Calculated properties

PBEsol gives Bi4Ga4HgTe (R3m) (in the HgGa4Sb4Te lattice) (remark: without LO-TO splitting) a top zone-centre optical mode of 216 1/cm. r2SCAN gives ZrMg (P4/nmm) a basal-plane ρλ of 13.56 10⁻¹⁶ Ω m² and a ρ × λ parallel to the c axis of 27.64 10⁻¹⁶ Ω m².